Simulation summary

SnPbGeSiO8 (Pmmm, #47)
functional: PBE
remark: doubtful: it includes the strain energy of another functional's geometry
energy of mixing ΔE_mix (reference states: Sn2GeSiO8 and Pb2GeSiO8, both in space group Pmmm): -8.646 meV per atom